Calculated properties

Formula & System & Method & Remark & Result \\
\hline
Ge-Sn bond breaking by F⁻(aq) in GeSn modeled as a GeH3-SnH3 cluster & adduct-free direct pathway, 1 M etchant, 3 added explicit waters & PBE0-D3(BJ)/SMD//B3LYP-D4 & this method missed its lab check; the change with temperature is unreliable & log10 of the reaction rate per bond in 1/s from the Eyring equation at 80 °C with 1 M etchant -10.0 \\
the aqueous oxidation of the Si-Si bond of Si(OSiH3)(SiH3)(OH)-SiH3 (a cluster model of silicon with oxygen) by H2O2 & 3 further explicit waters, etchant at 1 mol/L, multistep oxidation & r2SCAN-D4/SMD//B3LYP-D4 & this method missed its lab check; the change with temperature is unreliable & log10 of the reaction rate per bond in 1/s from the Eyring equation at 80 °C with 1 M etchant 2.2 \\
aqueous cleavage of the Si-H bond of Si(BH3⁻)(SiH3)(OH)-H (a cluster model of silicon with boron) by water & direct reaction in pure water with 3 more waters included explicitly, no intermediate adduct & PBE0-D3(BJ)/SMD//B3LYP-D4 & this method missed its lab check; the change with temperature is unreliable & log₁₀(k_TST/s⁻¹) per bond (pure H₂O, 80 °C) -8.6; log₁₀(k_TST/s⁻¹) per bond (pure H₂O, 160 °C) -6.3 \\
aqueous cleavage of the Si-O bond of Si(CH3)2(CH2OC(O)(C(CH3)(=CH2)))-OCH2CH3 by acid hydrolysis with H3O⁺ & extra explicit waters: 3, etchant: 1 M, mechanism: associative & ωB97M-V/C-PCM//B3LYP-D4 & this method missed its lab check; the change with temperature is unreliable & log10 of the reaction rate per bond in 1/s from the Eyring equation at 80 °C with 1 M etchant 1.4; log10 of the reaction rate per bond in 1/s from the Eyring equation at 160 °C with 1 M etchant 1.7 \\
Si–O bond cleavage in Si(OH)3-OSiH3 (a cluster model of SiO2) by HF2⁻ in aqueous solution & extra explicit waters: 2, etchant: 1 M, mechanism: associative & DLPNO-CCSD(T)/CBS//B3LYP-D4 plus ωB97M-V/SMD solvation & this method missed its lab check; the change with temperature is unreliable & log10 of the reaction rate per bond in 1/s from the Eyring equation at 80 °C with 1 M etchant 4.7 \\
Si-O cleavage by aqueous acetic acid in a Si(OSiH3)F2-OSiH3 cluster representing SiO2 & extra explicit waters: 3, etchant: 1 M, mechanism: associative & r2SCAN-D4/SMD//B3LYP-D4 & this method missed its lab check; the change with temperature is unreliable & log10 of the reaction rate per bond in 1/s from the Eyring equation at 80 °C with 1 M etchant -0.3 \\
aqueous oxidation of the Si-Si bond of Si(SiH3)F2-SiH3 (a cluster model of silicon) by H2O2 with H3O⁺ & 3 extra explicit H2O, preassociated etchant at 1 mol/L, multistep oxidation & LC-ωPBE-D3(BJ)/SMD//B3LYP-D4 & this method missed its lab check; the change with temperature is unreliable & log10(k_Eyring/s⁻¹) per bond at 80 °C with 1 mol/L pre-associated etchant -2.6 \\
NH3-promoted aqueous hydrolysis of the Si-Si bond of Si(SiH3)(OH)2-SiH3 (Si cluster model) & extra explicit waters: 3, etchant: 1 M, mechanism: associative & ωB97M-V/C-PCM//B3LYP-D4 & this method missed its lab check; the change with temperature is unreliable & log10 of the reaction rate per bond in 1/s from the Eyring equation at 80 °C with 1 M etchant 3.2 \\
Ge–O bond cleavage in Ge(OH)2F-OGe(OH)3 (a cluster model of GeO2) by OH⁻ in aqueous solution & extra explicit waters: 3, etchant: 1 M, mechanism: associative & LC-ωPBE-D3(BJ)/SMD//B3LYP-D4 & this method missed its lab check; the change with temperature is unreliable & log10 of the reaction rate per bond in 1/s from the Eyring equation at 80 °C with 1 M etchant 4.1 \\
cleavage of the B–O bond in the [BF(OH)2-OH]⁻ anion by aqueous HF & dissociative mechanism, 3 additional explicit waters, etchant concentration 1 mol/L & DLPNO-CCSD(T)/CBS//B3LYP-D4 plus ωB97M-V/SMD solvation & this method missed its lab check; the change with temperature is unreliable & log10 of the reaction rate per bond in 1/s from the Eyring equation at 80 °C with 1 M etchant 6.8 \\
aqueous cleavage of the Si-C bond of Si(OH)3-CH=CH2 (a cluster model of a low-k film, as made or after a plasma) by water & direct reaction in pure water with 3 more waters included explicitly, no intermediate adduct & DLPNO-CCSD(T)/CBS//B3LYP-D4 plus ωB97M-V/SMD solvation & this method missed its lab check; the change with temperature is unreliable; a lower path may exist & log₁₀(k_TST/s⁻¹) per bond (pure H₂O, 80 °C) -15.0; log₁₀(k_TST/s⁻¹) per bond (pure H₂O, 160 °C) -11.5 \\
aqueous cleavage of the Si-O bond of SiF3-OSO2OH (a cluster model of SiO2 in sulfuric acid) by HF with H3O⁺ & 3 more waters included explicitly, 1 mol dm⁻³ etchant with its components already associated, proceeds associatively & PBE0-D3(BJ)/SMD//B3LYP-D4 & this method missed its lab check; the change with temperature is unreliable & log10(k_Eyring/s⁻¹) per bond at 80 °C with 1 mol/L pre-associated etchant 9.2 \\
cleavage of the Sc–N bond by HCl in water for the Sc(OH)2(H2O)-NHSc(OH)2(H2O) cluster model of ScN & with 3 extra waters treated explicitly, 1 mol L⁻¹ preassembled etchant, metal first coordinates the incoming group & r2SCAN-D4/SMD//B3LYP-D4 & this method missed its lab check; the change with temperature is unreliable; the metal has fewer neighbors than in many solids, so may react far more easily than its film; the metal may hold too few waters; ωB97M-V's barriers on metals are below measured ones; forms with a further bridge, which can be much lower, were left out & log10(k_Eyring/s⁻¹) per bond at 80 °C with 1 mol/L pre-associated etchant 4.9 \\
aqueous cleavage of the Ti-N bond of Ti(OH)3-NHTi(OH)3 (a cluster model of the oxidised surface of a nitride of Ti) by HO2⁻ (keeping its O-O bond) & extra explicit waters: 3, etchant: 1 M, path: new group binds to the metal first & ωB97M-V/C-PCM//B3LYP-D4 & this method missed its lab check; the change with temperature is unreliable; a lower path may exist; the metal has fewer neighbors than in many solids, so may react far more easily than its film; the metal may hold too few waters; ωB97M-V's barriers on metals are below measured ones; forms with a further bridge, which can be much lower, were left out & log10 of the reaction rate per bond in 1/s from the Eyring equation at 80 °C with 1 M etchant 8.0 \\
aqueous cleavage of the Si-Si bond of Si(OH)3-SiH2BH3⁻ (a cluster model of boron-doped silicon) by HF & extra explicit waters: 3, etchant: 1 M, mechanism: associative & DLPNO-CCSD(T)/CBS//B3LYP-D4 plus ωB97M-V/SMD solvation & this method missed its lab check; the change with temperature is unreliable & log10 of the reaction rate per bond in 1/s from the Eyring equation at 80 °C with 1 M etchant -15.5 \\
aqueous cleavage of the Hf-O bond of Hf(OH)3-OTi(OH)3 (a cluster model of doped or mixed HfO2) by F⁻ & extra explicit waters: 3, etchant: 1 M, path: new group binds to the metal first & LC-ωPBE-D3(BJ)/SMD//B3LYP-D4 & this method missed its lab check; the change with temperature is unreliable; the metal has fewer neighbors than in many solids, so may react far more easily than its film; the metal may hold too few waters; ωB97M-V's barriers on metals are below measured ones; forms with a further bridge, which can be much lower, were left out & log10 of the reaction rate per bond in 1/s from the Eyring equation at 80 °C with 1 M etchant 3.7 \\
the aqueous cleavage of the Si-O bond of SiF3-OSi(OH)2F (a cluster model of SiO2) by OH⁻ & 3 further explicit waters, etchant at 1 mol/L, associative path & LC-ωPBE-D3(BJ)/SMD//B3LYP-D4 & this method missed its lab check; the change with temperature is unreliable & log10 of the reaction rate per bond in 1/s from the Eyring equation at 80 °C with 1 M etchant 2.8 \\
aqueous cleavage of the Si-O bond of Si(OSiH3)2(OH)-OSiH3 (a cluster model of SiO2) by water (helped by acetic acid) & extra explicit waters: 3, etchant: 1 M, mechanism: associative & ωB97M-V/C-PCM//B3LYP-D4 & this method missed its lab check; the change with temperature is unreliable & log10 of the reaction rate per bond in 1/s from the Eyring equation at 80 °C with 1 M etchant -2.3 \\
aq. H2O2 oxidation of SiH(GeH3)2-GeH3 (Si-Ge bond, SiGe cluster model) & 3 extra explicit waters, c(etchant) = 1 mol/L, oxidation in one step & r2SCAN-D4/SMD//B3LYP-D4 & this method missed its lab check; the change with temperature is unreliable; ωB97M-V's barriers for Ge and SiGe are far above those from measured etch rates & log10 of the reaction rate per bond in 1/s from the Eyring equation at 80 °C with 1 M etchant -1.6 \\
aqueous cleavage of the Si-Si bond of SiH2(OH)-SiH2CH3 (a cluster model of carbon-doped silicon) by HF2⁻ & extra explicit waters: 3, etchant: 1 M, mechanism: associative & ωB97M-V/C-PCM//B3LYP-D4 & this method missed its lab check; the change with temperature is unreliable & log10 of the reaction rate per bond in 1/s from the Eyring equation at 80 °C with 1 M etchant -1.9 \\
In–N bond cleavage in In(OH)F(H2O)-NHIn(OH)2(H2O) (a cluster model of InN) by OH⁻ in aqueous solution & 3 more waters included explicitly, 1 mol dm⁻³ etchant, proceeds by hydrolysis & r2SCAN-D4/SMD//B3LYP-D4 & this method missed its lab check; the change with temperature is unreliable; the metal has fewer neighbors than in many solids, so may react far more easily than its film; the metal may hold too few waters; ωB97M-V's barriers on metals are below measured ones; forms with a further bridge, which can be much lower, were left out & log10 of the reaction rate per bond in 1/s from the Eyring equation at 80 °C with 1 M etchant 4.8 \\
aqueous cleavage of the Ga-O bond of Ga(OH)2(H2O)-OZn(OH)(H2O)2 (a cluster model of an oxide of In, Ga, Zn or Sn, such as IGZO or ITO) by F⁻ & extra explicit waters: 3, etchant: 1 M, path: new group binds to the metal first & r2SCAN-D4/SMD//B3LYP-D4 & this method missed its lab check; the change with temperature is unreliable; the metal has fewer neighbors than in many solids, so may react far more easily than its film; the metal may hold too few waters; ωB97M-V's barriers on metals are below measured ones; forms with a further bridge, which can be much lower, were left out & log10 of the reaction rate per bond in 1/s from the Eyring equation at 80 °C with 1 M etchant 8.8 \\
the aqueous oxidation of the Ge-Ge bond of Ge(GeH3)F2-GeH3 (a cluster model of germanium) by HO2⁻ & 3 further explicit waters, etchant at 1 mol/L, multistep oxidation & r2SCAN-D4/SMD//B3LYP-D4 & this method missed its lab check; the change with temperature is unreliable; ωB97M-V's barriers for Ge and SiGe are far above those from measured etch rates & log10 of the reaction rate per bond in 1/s from the Eyring equation at 80 °C with 1 M etchant 5.7 \\
aqueous Si–C hydrolysis by H2O in SiC or SiCO modeled as a Si(OH)3-CH2SiH3 cluster & direct reaction in pure water with 2 more waters included explicitly, no intermediate adduct & LC-ωPBE-D3(BJ)/SMD//B3LYP-D4 & this method missed its lab check; the change with temperature is unreliable & log₁₀(k_TST/s⁻¹) per bond (pure H₂O, 80 °C) -18.5; log₁₀(k_TST/s⁻¹) per bond (pure H₂O, 160 °C) -14.4 \\